First-principles data

At the r2SCAN meta-GGA level, an iron substitutional on cobalt in BaCo2P4 [I4/mmm] (1 in 8) shows a substitution energy of 0.43 eV.
According to SevenNet-l3i5 (machine-learned potential), Ge substituting for As in SC16 GaAs [Pa-3] (1 in 16) has a substitution energy of 0.70 eV.
According to GGA-PBEsol, the (101) surface of Nb5Cr4Fe [P4/mmm] (12.0 Å film) has an electronic DOS in a window of about ±0.2 eV centered on the Fermi energy of 0.951 states/eV per atom, a spin polarization near the Fermi level of 7.59 % and a largest local spin magnetic moment μ_spin of 2.773 μB.
At the DFT-LDA level, the neutral silver vacancy in AgAs2In3Se2 [P-4m2] (32-atom cell, from the pure elements) shows a defect formation energy of 0.69 eV.
At the MGGAC level, Nb2W5(0001) [R-3m] (19.3 Å film) shows a work function φ of 4.32 eV.
At the PBEsol+D3(BJ) level, a neutral H interstitial in rock-salt SrS [Fm-3m] (32-atom cell) shows a total spin magnetic moment of the cell of 1 μB and a largest local spin magnetic moment μ_spin of 0.203 μB.
According to r2SCAN+rVV10, the neutral nickel vacancy in Ni2O7PV [Cm] (33-atom cell, from the pure elements) has a defect formation energy of 3.59 eV.
At the GGA-PBEsol level, a neutral indium-on-rhodium antisite in Ga4InRhY [P4/mmm] (28-atom cell) shows an electronic DOS in a window of about ±0.4 eV centered on the Fermi energy of 0.354 states/eV per atom.